At the HSE06 ΔSCF on r²SCAN geometries level, a Ga atom (neighbours O at 1.90, 1.91, 1.98 and 1.98 Å; H at 1.59 Å; nearest metal Ga at 2.89 Å; 1.59 Å from the defect) at interstitial H (charge -1; as H on metal; nearest metals Ga at 1.6 Å, Ga at 2.5 Å, Zn at 2.6 Å, Ga at 2.9 Å and Ga at 3.1 Å) in Ga-Zn-O in the amorphous phase (Ga:Zn at. ratio 2:1) (remark: not checked against measurements; a learned potential made the glass; usually not the lowest form at this charge; without the cell's charged background, about 0.2 eV higher per unit of positive charge) shows a ΔBE(Ga 2p) relative to the Ga mean in the defect-free film of -0.82 eV.